{"formula": "Na5IO4Cl2", "sg": "Amm2", "xc": "DFT-HSE06", "calculated band-gap energy [eV]": 4.66}
{"formula": "rhombohedral Pu₃CeLi₄S₈", "sg": "R3̄m", "xc": "DFT-HSE06", "calculated band-gap energy [eV]": 2.32}
{"formula": "ZnCrAsO6", "sg": "P42nm", "xc": "DFT-HSE06", "calculated band-gap energy [eV]": 1.10}
{"formula": "trigonal yttrium(II) oxide (YO)", "sg": "P3̄m1", "xc": "DFT-HSE06", "calculated band-gap energy [eV]": 1.15}